First-principles data

| Compound | Symmetry | Functional | Formation energy [eV per atom] |
|---|---|---|---|
| double perovskite Tl2NiMnO6 | - | HSE06 hybrid DFT | -1.1 |
| Th2Ag | I4/mmm | r2SCAN meta-GGA | 0.0 |
| monoclinic F6 Hf1 Zn1 | P2_1/c | r2SCAN meta-GGA | -3.5 |
| cubic cesium zirconium iodide | - | r2SCAN meta-GGA | -1.5 |
| tetragonal ordered Cd0.75Zn0.25Te | I-42m | r2SCAN+rVV10 | -0.5 |
| hexagonal Au2 Cs3 Pt1 | P6_3/mmc | r2SCAN+rVV10 | -0.3 |
| HBrO | P212121 | r2SCAN+rVV10 | -0.4 |
| SrCoGe | P4/nmm | r2SCAN+rVV10 | -0.4 |
| hexagonal Br1 Cu2 Sr2 | P-6m2 | r2SCAN meta-GGA | -0.8 |
| CaPb4(PO4)3(OH) | P63 | r2SCAN meta-GGA | -2.2 |
| KZr3C2O2 | P3m1 | DFT (PBEsol) | -1.8 |
| monoclinic Mg2 P2 Zn1 | P2/m | r2SCAN meta-GGA | -0.6 |
| Hg2HfCl6 | C2/m | HSE06+D3 | -1.4 |
| orthorhombic O7 P4 S1 | Pmn2_1 | r2SCAN+rVV10 | -1.7 |
| Zr3Nb2Ge3B | P63/mcm | r2SCAN meta-GGA | -0.9 |
| rhombohedral Ag1 Ir1 S2 | R3m | r2SCAN meta-GGA | -0.3 |